Calculated properties

Crystal, Symmetry, Theory, Bulk elastic modulus [GPa]
monoclinic ordered CsK0.5Rb0.5PtC2, "Cm, #8", PET-OMat-S (machine-learned potential), 36
monoclinic ordered Ga0.5Al0.5BAsP, "Pm, #6", LDA, 103
cubic Sc4P3Se, "Pm-3m, #221", PBEsol, 103
tetragonal RuCu, "I41/amd, #141", PBEsol, 252
cubic ordered Al0.25In0.75S, "Pm-3m, #221", PBEsol, 70
SrCdSn2P4, I-4, PET-OMat-S (machine-learned potential), 42
tetragonal BaRhCoSb2, "I-4m2, #119", PET-OMat-S (machine-learned potential), 45
trigonal ReFeCo, "P3m1, #156", PBEsol, 254